Calculated properties

When CuSO4 (CuSO4 type, Pnma) is measured, the ordered moment is 0.8 μB (for Cu, neutron diffraction). With DFT (r2SCAN), we obtain for orthorhombic copper sulphate in Cmcm a largest atomic moment of 0.72 μB, a magnetisation of 0.00 T and a lead of parallel spins over the best other order of -13 meV per magnetic atom.